polar orthorhombic (Pca21) Hf0.5Zr0.5O2 with N on 3.12% of the anion sites and compensating vacancies on 1.56% of the O sites, (001) film at 0% biaxial strain, one quasi-random Hf16Zr16O61N2 cell, lowest unconstrained path found for polarization reversal in 32 formula units / HSE06 on r2SCAN+rVV10 geometries / calculated band gap (at the transition state): 4.52 eV
antipolar Pbca-Hf<sub>0.5</sub>Zr<sub>0.5</sub>O<sub>2</sub> with 12.5% of the host cations replaced by yttrium and 3.12% of the oxygen sites left vacant to compensate, clamped to the polar phase's (111) plane at 0% biaxial strain, in its own lowest orientation, one quasi-random Hf14Zr14Y4O62 cell / HSE06 on r2SCAN+rVV10 geometries (remark: not checked against measurements) / calculated band gap (counting any defect levels): 5.33 eV
PbTiO<sub>3</sub> perovskite, (111) film at +2% biaxial strain, space group Cm / HSE06 on r2SCAN+rVV10 geometries (remark: not checked against measurements) / calculated band gap: 3.01 eV
monoclinic (P21/c) HfO2 with La on 12.5% of the cation sites and compensating vacancies on 3.12% of the O sites, with the dopants clustered on neighbouring sites, stress-free, Hf28La4O62 cell / HSE06 on r2SCAN+rVV10 geometries (remark: not checked against measurements) / calculated band gap (counting any defect levels): 5.40 eV